Calculated properties

- titanium niobium sulfide (Ti15NbS32) in No. 166: r2SCANh net magnetization 0.00 μB/atom
- neodymium gadolinium aluminum oxide (Nd3GdAl4O12) in No. 6: DFT (r2SCAN) (remark: 4f moments left out; the magnetic order is undecided) net magnetization 0.35 μB/atom
- L12 scandium trialuminide: DFT (r2SCAN) net magnetization 0.00 μB/atom
- Y2C2Te in No. 15: r2SCAN+rVV10 net magnetization 0.00 μB/atom